Calculated properties

Cu4SiP8 in I41/a was studied in HSE06, where its calculated band gap equals 1.91 eV.

Within DD-RSH-CAM with spin-orbit coupling, YAlGeO5 in Pbam is found to have a calculated band gap of 7.48 eV.

CaCdW2O8 in I-4 was studied in r2SCAN, where its calculated band gap equals 3.67 eV.

Within r2SCAN, CaSn4Te5 in R-3m is found to have a calculated band gap of 0.50 eV.

Within HSEsol, Zn8Ge8Sb15N in C2 (remark: without spin-orbit coupling) is found to have a calculated band gap of 0.21 eV.

Within HSE06, Zr3CN2 in P-3m1 is found to have a calculated band gap of 0.00 eV.

CaSiAsP in I212121 was studied in DD-r²SCANH with spin-orbit coupling, where its calculated band gap equals 1.98 eV.

Cd16Be7RhO24 in P1 was studied in HSE06, where its calculated band gap equals 0.76 eV.